DFT results

Cl6Li2Zr in R-3, No. 148; DFT-r2SCAN (remark: doubtful); conduction-band effective mass 3.23 m₀
HfZrB2 in P4/mmm; DFT-PBEsol; formation energy -0.41 eV per atom
Mo2ReSSe5 in Cm, No. 8; r²SCAN+D3(BJ); cell volume per atom 19.8 Å³ per atom
AlSb in F-43m; DFT-PBEsol; mean κ_lat (T = 300 K) 39.64 W m⁻¹ K⁻¹; isotopically pure lattice thermal conductivity κ_pure at 300 K, averaged over x, y and z 40.44 W m⁻¹ K⁻¹; vs expt.: thermal conductivity 0.56 W/(cm K) (zincblende, 300 K)
S5Sn4 in I4/m, No. 87, +1.2% isotropic strain within the (110) plane; DFT (LDA); cell volume per atom 24.1 Å³ per atom
HgZn2SeTe2 in P3m1; PET-MAD-S 1.6 (machine-learned potential); GH 18.96 GPa; Young's modulus (Voigt–Reuss–Hill average) 50.01 GPa; C11 71.25 GPa; C12 29.14 GPa; C13 32.38 GPa; C33 86.50 GPa
Br6K2Ru in Fm-3m, No. 225; DFT-r2SCAN; calculated bandgap 0.00 eV
AlAsSeSi in P3m1, No. 156, under uniaxial strain of +1% in the [11-20] direction; HSE06+D3; calculated bandgap 1.63 eV
S2Sb in C2/m, No. 12, (001) plane strained biaxially by +1%, remaining dimensions unchanged; DFT (LDA); strain energy 1.421 meV atom⁻¹; average of the two in-plane principal stresses (tension taken as positive) 1.009 GPa
Cd3HgSeTe3 in P3m1, No. 156; Stillinger-Weber (force field); bulk modulus 45 GPa
FI3Rb2V in Immm, No. 71; PET-OMat-S (machine-learned potential); bulk modulus 19 GPa
Ba2AlTaO6 in Fm-3m, +1% uniaxial strain along [001]; DFT-PBEsol; strain energy 0.669 meV atom⁻¹; σ (uniaxial, tension positive) 1.851 GPa
Mg4O5Ta in I4/m, No. 87; WC (remark: doubtful: it includes the strain energy of another functional's geometry); formation energy -2.22 eV per atom
AlMg2NaSe4 in I-42m, No. 121; PET-MAD-S 1.6 (machine-learned potential); cell volume per atom 26.4 Å³ per atom
Al4N2PSb in P-4m2, No. 115; r²SCAN+SOC; D(E) averaged from about 0.2 eV below to about 0.2 eV above EF 0.198 states/eV per atom
GaAl3PAs3 in Amm2, -1.5% biaxial strain in the (001) plane; DFT-r2SCAN; lattice constant a 3.917 Å; lattice constant b 7.832 Å; unit-cell parameter c 11.40 Å; volumetric mass density 3.861 g/cc; mean distance to the closest neighbouring atom 2.402 Å; shortest center-to-vertex distance in the As coordination polyhedron 2.422 Å
ordered W0.25Mo0.75Ru in P-6m2, No. 187; DFT-r2SCAN; cell volume per atom 14.6 Å³ per atom
C3HfW2 in P-3m1, No. 164; DFT-r2SCAN; volumetric mass density 14.70 g/cc; mean distance to the closest neighbouring atom 2.205 Å; lattice constant a 3.136 Å; unit-cell parameter c 7.721 Å; mean W-site bond distance (CN = 6) 2.195 Å
AgF6K in R-3m, No. 166, P = 3 GPa; DFT (LDA) (remark: without LO-TO splitting); highest phonon wavenumber at q = 0 (without LO–TO splitting) 652 cm⁻¹
ZrTiPd in P4/mmm; DFT-HSE06; wavenumber of the lowest-lying optical phonon at the Brillouin zone centre (negative if imaginary) 80.45 cm⁻¹
Hf2ZrTiN2 in Amm2; DFT-r2SCAN; D(E) averaged from about 0.2 eV below to about 0.2 eV above EF 0.411 states/eV per atom; directionally averaged bare plasma frequency 3.823 eV; product of resistivity and electron mean free path, averaged over directions 15.43 10⁻¹⁶ Ω m²
Pb2CuO2F2 in I4/mmm; DFT (LDA); formation energy -1.70 eV per atom
AgCLa2 in R-3m, No. 166; DFT-PBEsol; cell volume per atom 23.6 Å³ per atom
FK2O2Rh in P-3m1, No. 164; PET-OMat-S (machine-learned potential); wavenumber of the lowest-lying optical phonon at the Brillouin zone centre (negative if imaginary) 94.54 cm⁻¹
HLaO3Se in P2_1/m, No. 11, in the unit cell of LaSeO3F; SevenNet-l3i5+D3(BJ) (machine-learned potential); wavenumber of the lowest-lying optical phonon at the Brillouin zone centre (negative if imaginary) 30.89 cm⁻¹
ScB3N4 in P-4m2; r²SCAN+D3(BJ); cell volume per atom 7.5 Å³ per atom
Zr2AgGa in Pmm2; DFT-r2SCAN; formation energy -0.30 eV per atom
BeZnSe2 in Pna21; DFT (LDA) (remark: doubtful: it includes the strain energy of another functional's geometry); formation energy -0.72 eV per atom
AuLaSn in P6_3mc, No. 186, -1% isotropic strain within the (0001) plane; PET-OMat-S (machine-learned potential); strain energy 2.209 meV atom⁻¹; average of the two in-plane principal stresses (tension taken as positive) -1.343 GPa
CoNiO2 in R-3m, No. 166, +3.6% isotropic strain within the (0001) plane; HISS; wavenumber of the lowest-lying optical phonon at the Brillouin zone centre (negative if imaginary) 205.0 cm⁻¹
AgCu in P4/mmm, No. 123; EAM (force field); bulk modulus 117 GPa
Cu2S3Si in Cmc2_1, No. 36, uniaxially strained by +2% along [100], zero transverse strain; DFT-HSE06; calculated bandgap 2.54 eV; vs expt.: unstrained Cu2S3Si (phase not stated): band gap 2.56 eV